First-principles data

r2SCAN ΔSCF on HSE06 geometries run on non-crystalline HfO₂ layer over a non-crystalline In₃GaZn₂O₈ underlayer, O atom (bonded to 1 H at 0.99 Å, 1 Zn at 2.13 Å, 1 Hf at 2.20 Å and 1 In at 2.37 Å; bonded to the added H; 0.6 Å into the amorphous In3GaZn2O8 from the interface) at an O vacancy with added H (charge +3; 1.1 Å into the amorphous In3GaZn2O8 from the interface) in a stack (remark: atoms' shifts narrowly missed their lab check; one small model of the interface; includes a wider rearrangement of the stack; atoms move off their sites; the passivant doesn't stay bonded at the defect) finished: O 1s BE shift vs. the same atom without the defect = 1.82 eV
r2SCAN ΔSCF on HSE06 geometries run on Si(110)–SiO₂ interface, O atom (bonded to 1 P at 1.59 Å and 1 Si at 1.60 Å with an angle of 166°; bonded to the added P; 4.0 Å into the amorphous SiO2 from the interface) at a Si dangling bond (backed by three O) with P in place of the Si (charge 0; 4.3 Å into the amorphous SiO2 from the interface) in a stack (remark: atoms' shifts narrowly missed their lab check; one small model of the interface) finished: O 1s core-level shift with respect to the mean binding energy in the interior of a-SiO₂ without the defect = -0.19 eV
r2SCAN ΔSCF run on monoclinic-phase HfO₂(010) capacitor with Mo(110) electrodes and 5.6 excess O atoms per nm², O atom (bonded to 1 Hf at 1.97 Å and 2 Mo at 1.98 to 2.08 Å; 3.0 Å from the defect's centre; 1.3 Å outside the electrode's outer plane) at interstitial O (3.8 Å into the monoclinic HfO2(010) from the electrode's outer plane) in a stack (remark: atoms' shifts narrowly missed their lab check; one small model of the interface; includes a wider rearrangement of the stack; atoms move off their sites; the shift's zero is unsure by a few tenths of an eV) finished: ΔE_B(O 1s) with respect to the mean E_B 3 to 5.5 Å from the metal in monoclinic HfO₂(010) without the defect = -0.64 eV
HSE06 ΔSCF on r2SCAN geometries run on hexagonal La2O3 (space group P-3m1), Si on La's site next to a vacancy of O, charge +1, on the O site with 4 La at 2.37 to 2.45 Å, atom: O with 1 Si at 1.74 Å and 3 La at 2.39 to 2.41 Å, 1.7 Å from the defect (remark: such values missed their lab check) finished: O 1s binding energy shift with respect to the corresponding site in the pristine bulk = 1.04 eV, O 1s core-level binding energy shift relative to the average over O sites in the perfect crystal = 1.17 eV
LAK ΔSCF on r2SCAN geometries run on amorphous Ga2O3, O atom (neighbours Ga at 1.81 Å (which has 4 O), Ga at 1.87 Å (5 O), Ga at 2.03 Å (6 O); 3.82 Å from the defect) at interstitial H (charge -1; as H on metal; nearest metals Ga at 1.6 Å, Ga at 1.8 Å, Ga at 2.8 Å, Ga at 2.8 Å and Ga at 3.0 Å) (remark: not checked against measurements; a learned potential made the glass; usually not the lowest form at this charge; includes a lasting rearrangement of the glass; without the cell's charged background, about 0.2 eV higher per unit of positive charge) finished: O 1s core-level binding energy shift relative to the O average in the defect-free film = 0.23 eV
PBEsol ΔSCF on HSE06 geometries run on GaN capped with SiO₂ on its polar surfaces, added O atom (bonded to 3 Ga at 1.95 to 2.00 Å; 0.3 Å into the amorphous SiO2 from the interface at the Ga face (0001) of GaN) at a Ga dangling bond (backed by three N) with added O (charge -1; 0.2 Å into the GaN from the interface at the Ga face (0001) of GaN) in a stack (remark: atoms' shifts narrowly missed their lab check; one small model of the interface) finished: O 1s core-level shift with respect to the mean binding energy in the interior of a-SiO₂ without the defect = -2.53 eV, initial-state (IS) core-level shift ΔE_IS of O 1s, with the mean binding energy inside the defect-free amorphous SiO₂ taken as zero = -0.55 eV, total minus initial-state O 1s BE shift, both measured from the mean line inside the amorphous SiO₂ with the defect absent = -1.98 eV
LAK ΔSCF on r2SCAN geometries run on amorphous Al₂O₃ sandwiched between Mo(110) electrodes with 6.2 additional O atoms/nm², O atom (bonded to 1 B at 1.37 Å and 1 Al at 1.77 Å with an angle of 119°; bonded to the added B; 2.5 Å into the amorphous Al2O3 from the electrode's outer plane) at interstitial B (1.2 Å outside the electrode's outer plane) in a stack (remark: atoms' shifts narrowly missed their lab check; one small model of the interface; the stack has a lower, rebuilt form; includes a wider rearrangement of the stack; atoms move off their sites; the shift's zero is unsure by a few tenths of an eV) finished: O 1s core-level shift relative to the mean binding energy 3 to 5.5 Å from the metal in defect-free amorphous Al₂O₃ = -0.65 eV
r2SCAN ΔSCF run on amorphous InGaZnO_x (In/Ga/Zn molar ratio 1/3/2), O atom (neighbours Ga at 1.82 Å (which has 3 O), Ga at 1.91 Å (4 O), Zn at 1.96 Å (4 O); 2.69 Å from the defect) at an O vacancy with one H 2.2 Å away (charge -1; as H on metal; the missing O was bonded to 3 Ga; the metals nearest to the vacant site are Ga at 1.6 Å, Ga at 1.6 Å, Ga at 2.5 Å, Ga at 3.2 Å and Ga at 3.3 Å) (remark: not checked against measurements; a learned potential made the glass; metals trap two of the electrons, and in HSE06 such forms are almost never as stable as charge +1; without the cell's charged background, about 0.2 eV higher per unit of positive charge) finished: O 1s core-level binding energy shift relative to the O average in the defect-free film = -0.56 eV
PBEsol ΔSCF on HSE06 geometries run on non-crystalline HfO₂ layer over a non-crystalline SiO₂ underlayer, O atom (bonded to 1 H at 0.97 Å and 2 Hf at 2.13 to 2.23 Å; bonded to the added H; 2.2 Å into the amorphous HfO2 from the interface) at interstitial H (charge +1; 1.3 Å into the amorphous HfO2 from the interface) in a stack (remark: atoms' shifts narrowly missed their lab check; one small model of the interface; includes a wider rearrangement of the stack) finished: O 1s core-level shift with respect to the mean binding energy in the interior of a-HfO₂ without the defect = 2.04 eV, initial-state (IS) core-level shift ΔE_IS of O 1s, with the mean binding energy inside the defect-free amorphous HfO₂ taken as zero = 1.20 eV, total minus initial-state O 1s BE shift, both measured from the mean line inside the amorphous HfO₂ with the defect absent = 0.84 eV
r2SCAN ΔSCF run on amorphous InGaZnO_x (In/Ga/Zn molar ratio 2/3/1), O atom (neighbours Ga at 1.85 Å (which has 4 O), In at 2.19 Å (6 O), In at 2.43 Å (5 O), In at 2.50 Å (6 O); 2.85 Å from the defect) at interstitial H (charge -1; as H on metal; nearest metals In at 1.7 Å, In at 3.0 Å, Ga at 3.1 Å, Ga at 3.3 Å and Ga at 3.6 Å) (remark: not checked against measurements; a learned potential made the glass; usually not the lowest form at this charge; without the cell's charged background, about 0.2 eV higher per unit of positive charge) finished: O 1s core-level binding energy shift relative to the O average in the defect-free film = -0.30 eV
r2SCAN ΔSCF on r2SCAN+rVV10 geometries run on hydroxyl-covered (0001) face of alpha-Al₂O₃ bearing 15.3 bridged OH groups per square nanometre, O atom (in a molecule with no bond to the surface; bonded to H and C; donating an H bond to O) of intact adsorbed EtCOOH, coverage 0.73 per nm² (remark: not checked against measurements) finished: core-level O 1s binding-energy shift (relative to O bonded to H and C in gaseous EtCOOH) = -2.49 eV, initial-state part of the O 1s shift (relative to O bonded to H and C in gaseous EtCOOH) = -1.07 eV, final-state (screening) part of the O 1s shift (relative to O bonded to H and C in gaseous EtCOOH) = -1.42 eV
HSE06 ΔSCF run on amorphous Al2O3 on amorphous InGaZnO4, O atom (bonded to 1 Ga at 1.83 Å, 1 Al at 1.86 Å and 1 Zn at 1.98 Å; 3.0 Å from the defect's centre; 0.8 Å into the amorphous InGaZnO4 from the interface) at a Ga vacancy with added 2 H (charge -1; 2.3 Å into the amorphous InGaZnO4 from the interface) in a stack (remark: atoms' shifts narrowly missed their lab check; one small model of the interface; includes a wider rearrangement of the stack; an unsure alignment; the passivant doesn't stay bonded at the defect) finished: O 1s core-level shift with respect to the mean binding energy in the interior of a-InGaZnO₄ without the defect = -0.20 eV